Simulation summary

Crystal  Case  Theory  Remark  Result
bare TiN(100) slab  reaction C5H7N2* + H2 → IMe + H* at a full inhibitor layer of 1,3-dimethylimidazol-2-ylidene (bound by IMe → C5H7N2* + ½ H2; 3.4 per nm²), slab cell with a surface area of 1.78 nm²  optB88-vdW//r2SCAN+rVV10  r2SCAN+rVV10 missed its lab check on layers' densities and losses; a higher saddle may lie on the way  activation barrier (from the adsorbed state) 1.01 eV; transition-state energy (relative to the separated reactants) 0.90 eV
amorphous SiO2 with 4.1 OH per nm²  reaction O-H* + AlHMe2 → O-AlHMe* + CH4 (AlHMe2 = hydridodimethylaluminium), 1.45 nm² cell  optB88-vdW//r2SCAN+rVV10  r2SCAN+rVV10 missed its lab check on barriers; one patch of a glass that a learned potential made; the slab has a lower form  activation barrier (from the adsorbed state) 0.38 eV; transition-state energy (relative to the separated reactants) -0.92 eV
bare Cu(110)  reaction C4H9S* → C4H9* + S* at a full inhibitor layer of butanethiol (bound by BuSH → C4H9S* + ½ H2; 5.6 per nm²), 1.08 nm² cell  r2SCAN+rVV10  this method missed its lab check on layers' densities and losses; other bonds change too  activation barrier 0.99 eV
HfO2 (amorphous, bare surface)  reaction Hf(OtBu)4 → Hf(OtBu)3* + OtBu* (Hf(OtBu)4 = tetrakis(tert-butoxo)hafnium), slab cell with a surface area of 1.19 nm²  ωB97M-V//r2SCAN+rVV10  r2SCAN+rVV10 missed its lab check on barriers; crowded by its periodic images; one patch of a glass that a learned potential made  activation barrier (from the adsorbed state) 0.50 eV; transition-state energy (relative to the separated reactants) -3.56 eV
clean W(110) surface  reaction MoO2Cl2 → MoO2Cl2* (between the inhibitors) at a full inhibitor layer of butanethiol (bound by BuSH → C4H9S* + ½ H2; 6.1 per nm²), less one molecule per cell,, slab cell with a surface area of 1.48 nm²  optB88-vdW//r2SCAN+rVV10  not checked against measurements; the adsorbed precursor is ionized, so this holds only at about one per cell; the inhibitors move aside, over an unknown barrier; the reference layer relaxed to a lower form; the top may be a constrained point on the way into the layer  activation barrier (from the adsorbed state) 0.27 eV
Si(100) (2×1) reconstructed surface with every dimer atom capped by one Cl  reaction Cl* + Si3H8 → SiH3* + SiH2(SiH3)Cl, slab cell with a surface area of 1.18 nm²  HSE06-D3(BJ)//r2SCAN+rVV10  r2SCAN+rVV10 missed its lab check on barriers; a higher saddle may lie on the way; a lower path may exist; other bonds change too; the saddle covers only part of the step  activation barrier (from the adsorbed state) 1.55 eV; transition-state energy (relative to the separated reactants) 1.14 eV
a-Si3N4 with an areal density of 4.3 per nm² for NH2 and 4.3 per nm² for NH  reaction [C5H7O2]* + Mo(C6H6)2 → [C5H7O2]Mo(C6H6)* + C6H6 at a full inhibitor layer of acetylacetone (enol) (bound by Hacac + NH2* → C5H7O2* + NH3; 3.4 per nm²), less one molecule per cell,, slab cell with a surface area of 1.16 nm²  rev-vdW-DF2//r2SCAN+rVV10  not checked against measurements; from a constrained structure, not a true saddle; its edge-sharing tetrahedra may be unusually reactive; one patch of a glass that a learned potential made; the slab has a lower form  activation barrier (from the adsorbed state) 1.25 eV
a-Al2O3 with an OH site density of 7.2 sites/nm²  reaction C5H7O2* + H2O → Hacac + OH* at a full inhibitor layer of acetylacetone (enol) (bound by Hacac + OH* → C5H7O2* + H2O; 3.6 per nm²), slab cell with a surface area of 1.11 nm²  r2SCAN+rVV10  this method missed its lab check on layers' densities and losses; one patch of a glass that a learned potential made; the slab has a lower form; the top comes before the co-reactant splits  activation barrier (from the adsorbed state) 1.35 eV; transition-state energy (relative to the separated reactants) 0.47 eV
amorphous RuO2 film on Ru(0001) bearing 3.8 OH/nm² (model of the native oxide on Ru)  reaction O-H* + Hf(NEtMe)4 → O-Hf(NEtMe)3* + HNEtMe (Hf(NEtMe)4 = tetrakis(ethylmethylamido)hafnium), slab cell with a surface area of 1.57 nm²  optB88-vdW//r2SCAN+rVV10  r2SCAN+rVV10 missed its lab check on barriers; a lower path may exist; a lower, reacted state exists; a structure isn't fully relaxed; includes a change of the surface's moments; includes a rearrangement of the surface; its electronic state is in doubt; one patch of a glass that a learned potential made  activation barrier (from the adsorbed state) -0.11 eV
ruthenium (0001) with 100% of its fcc hollows filled by adsorbed H  reaction Ru(tmm)(CO)3 → Ru(CO)3* + tmm* (Ru(tmm)(CO)3 = tricarbonyl(trimethylenemethane)ruthenium), slab cell with a surface area of 1.01 nm²  r2SCAN+rVV10  this method missed its lab check on barriers; the saddle may be that of another motion  activation barrier (from the adsorbed state) 1.60 eV; transition-state energy (relative to the separated reactants) 1.07 eV